Crystal  Space group  System  Functional  Result
TiS2  R-3m  at 3 GPa  r2SCAN+D3(BJ)  near-Fermi-level density of states (DOS, window half-width ≈ 0.2 eV) 0.095 states/eV per atom
hexagonal ZrO  P-62m  at 20 GPa  HSE06 hybrid DFT  near-Fermi-level density of states (DOS, window half-width ≈ 0.2 eV) 0.012 states/eV per atom
AgFr2Cl6  Fm-3m  -  MGGAC  near-Fermi-level density of states (DOS, window half-width ≈ 0.2 eV) 0.678 states/eV per atom
Ga6PtCa  P4/mmm  -  DFT (PBEsol)  near-Fermi-level density of states (DOS, window half-width ≈ 0.2 eV) 0.288 states/eV per atom
TiWN2  P3m1  -  DFT (PBEsol)  near-Fermi-level density of states (DOS, window half-width ≈ 0.2 eV) 0.607 states/eV per atom
AlCuIr  Imma  -  HISS  near-Fermi-level density of states (DOS, window half-width ≈ 0.2 eV) 0.363 states/eV per atom
AlBiPAs  Pmm2  -  r2SCAN meta-GGA  near-Fermi-level density of states (DOS, window half-width ≈ 0.2 eV) 0.251 states/eV per atom
Ni2SrSiGe  I4mm  -  TM  near-Fermi-level density of states (DOS, window half-width ≈ 0.2 eV) 0.638 states/eV per atom
Zn4Sr2GeSi3  P-4m2  +2% biaxial strain parallel to (001)  WC  near-Fermi-level density of states (DOS, window half-width ≈ 0.2 eV) 0.235 states/eV per atom; strain energy Es 6.386 meV/atom; avg. in-plane stress (+ = tension) 2.430 GPa
Mo3Nb2Ti  Cmmm  +1.5% biaxial strain parallel to (010)  BEEF-vdW  near-Fermi-level density of states (DOS, window half-width ≈ 0.2 eV) 1.075 states/eV per atom; strain energy Es 4.039 meV/atom; avg. in-plane stress (+ = tension) 2.992 GPa
Ga2Sc6N  Fm-3m  -  revTPSS  near-Fermi-level density of states (DOS, window half-width ≈ 0.2 eV) 0.888 states/eV per atom
WNi2Ga  P4/mmm  -  r2SCAN meta-GGA  near-Fermi-level density of states (DOS, window half-width ≈ 0.2 eV) 0.808 states/eV per atom; average band velocity magnitude at EF 4.019 10⁵ m/s; Hill shear modulus 87.50 GPa; modulus of elasticity (Hill average) 232.1 GPa; C11 348.8 GPa; C12 151.1 GPa
Nb6TaZr  Amm2  -  OFR2  near-Fermi-level density of states (DOS, window half-width ≈ 0.2 eV) 1.533 states/eV per atom
RuCoIrTi  F-43m  -  r2SCAN meta-GGA  near-Fermi-level density of states (DOS, window half-width ≈ 0.2 eV) 0.944 states/eV per atom; average band velocity magnitude at EF 2.911 10⁵ m/s; spin polarization near the Fermi level -26.22 %; maximum spin magnetic moment on a single atom 1.903 μB
ZrIrNiSn  R3m  -2.4% uniaxial strain along [11-20]  r2SCAN meta-GGA  near-Fermi-level density of states (DOS, window half-width ≈ 0.2 eV) 0.630 states/eV per atom; average band velocity magnitude at EF 3.837 10⁵ m/s; strain energy Es -2.913 meV/atom; stress along the uniaxial loading direction (positive for tension) -1.228 GPa
NiRu3  Imm2  -  vdW-DF3-opt1  near-Fermi-level density of states (DOS, window half-width ≈ 0.2 eV) 1.081 states/eV per atom; average band velocity magnitude at EF 3.391 10⁵ m/s